Compound & Space group & System & Method & Remark & Result \\
\hline
wurtzite gallium nitride & P6$_3$mc & Sn$_{\mathrm{Ga}}$–H$_{\mathrm{i}}$ complex, ground-state configuration in each charge state & hybrid DFT (HSE06) & the pair may not be bound; not checked against measurements & relaxation volume (charge +2, Fermi level at the valence band top) 11.3 Å³; relaxation volume (charge +2, Fermi level at the conduction band bottom) 23.5 Å³; slope of the formation energy with tensile biaxial strain in the (001) plane (charge +2, Fermi level at the valence band top) -252 meV/%; slope of the formation energy with tensile strain under uniaxial stress along [100] (charge +2, Fermi level at the valence band top, minimum over orientations) -116 meV/%; slope of the formation energy with tensile strain under uniaxial stress along [100] (charge +2, Fermi level at the valence band top, maximum over orientations) -66 meV/% \\
rutile SnO2 & P42/mnm & Ga on Sn's site, net spin 2 μB at charge +1 and 1 μB at charge 0, in a metastable form at charge 0 & HISS & this method missed its lab check & transition level above valence band (+1/0) 1.09 eV; transition level below conduction band (+1/0) 2.96 eV \\
splitting of surface-bound HCOOH into surface-bound COOH and H on the iridium (111) surface already carrying 1.9 ethylcyclopentadienyl ligands per square nanometer & - & 1.61 nm² surface supercell & rev-vdW-DF2 & - & C-H distance in the transition state (breaking bond) 1.21 Å; magnitude of the transition state's imaginary frequency (rigid slab) 201 cm-1; net Bader charge on the adsorbate in the transition state -0.47 e; zero-point correction to the forward barrier -0.08 eV \\
Ti$_2$CN & I4$_1$/amd & vacancy-assisted Re migration, alloy with ordered site occupancy, diffusing atom at a Ti lattice site, forming a pair with a missing Ti atom & PBEsol on r2SCAN geometries & the same calculation in r2SCAN missed its lab check & activation energy of diffusion at a fixed vacancy concentration 4.08 eV \\
gas-phase ion-pair formation e⁻ + TaCl4(hfac) → TaCl4⁺ + hfac⁻ + e⁻ & - & hfac: hexafluoroacetylacetonato & PBE0-D3(BJ)//ωB97X-D3(BJ) & not checked against measurements & thermochemical threshold energy at 0 K 7.30 eV \\
interstitial hydrogen near the Si$_2$N$_2$O/Si(001) heterointerface & - & z = 0.1 Å into a-Si$_2$N$_2$O (z = 0 at interface 2), nearest bonded atoms 1 N at q = +1 and 1 Si at q = -1 & HISS & one site in one model; one charge is only metastable; its depth differs with its charge; the same calculation in HSE06 missed its lab check & transition level above valence band of Si (+1/0) 1.73 eV \\
rhodium silicide & P2$_1$3 & B20 structure, uniaxial tension along [110] & DFT (r2SCAN) & - & transverse strain (along [001], at 1% tensile strain) -0.4 %; transverse strain (along [001], at 2.5% tensile strain) -0.9 %; transverse strain (along [001], at 5% tensile strain) -1.8 %; transverse strain (along [001], at 7.5% tensile strain) -2.6 %; transverse strain (along [001], at 10% tensile strain) -3.3 %; transverse strain (along [001], at 10.8% tensile strain) -3.5 % \\
CpRh(η4-C4H6)/O$_3$ thermal ALD process for Rh on Rh(100) & - & doses: 10 Pa for 2 s then 100 Pa for 10 s, with 5 s purges & a mean-field microkinetic model on r2SCAN+rVV10//rev-vdW-DF2 (worse than guessing on published processes) & this model missed its lab check; the precursor already loosens a ligand as it lands; the model has no sink for the precursor's carbon, so any that stays limits growth; saturation is unsure, as dense layers rebuild the surface; self-limited growth & net Rh growth per cycle (200 °C) 3.2 atoms/nm²; net Rh growth per cycle (300 °C) 2.2 atoms/nm²; net Rh growth per cycle (400 °C) 1.8 atoms/nm² \\
gas-phase ligand exchange between MoO(CH$_3$)$_2$Cl$_2$ and Al(CH$_3$)$_3$ to form MoO(CH$_3$)$_3$Cl and Al(CH$_3$)$_2$Cl & - & - & r2SCAN-D4//ωB97X-D3(BJ) (ωB97X-V for some structures) & not checked against measurements & activation enthalpy at 298 K (from separated reactants, singlet path) -30.9 kJ/mol \\
clean Si-Co-Si trilayer-terminated CoSi$_2$(111) & - & surface Co atom (bonded to H and 7 Si, and to B of the adsorbate; 0.4 Å below the adsorbate-free surface's top heavy atom) beside intact adsorbed BH3, θ = 0.91 nm⁻² & r2SCAN ΔSCF on r2SCAN+rVV10 geometries & its lab check passed, but had no case like this & core-level Co 2p3/2 binding-energy shift (relative to the substrate's own line) -0.07 eV; initial-state part of the Co 2p3/2 shift (relative to the substrate's own line) 0.09 eV; final-state (screening) part of the Co 2p3/2 shift (relative to the substrate's own line) -0.16 eV \\
H2 adsorbed on Si-terminated Mo3Si(110) precovered with 8.9 Si per nm² & - & 1.35 nm² cell & RPBE//rev-vdW-DF2 & the same calculation in rev-vdW-DF2 missed its lab check on clean surfaces & adsorption energy (negative if bound) 0.02 eV \\
a single Pb adatom on Ni(111) & - & - & RPBE & - & distance to the nearest Ni atom (at the easiest hop's saddle) 2.60 Å; height above the clean surface's outermost atom (at the easiest hop's saddle) 2.23 Å; Bader charge (at the easiest hop's saddle) 0.45 e; magnitude of its Hirshfeld spin moment (at the easiest hop's saddle) 0.12 μB \\